Computed values

Within r2SCAN meta-GGA, Na4SnTe4(110) (P-421c, tetragonal) is found to have a surface energy σ of 0.2 J m-2.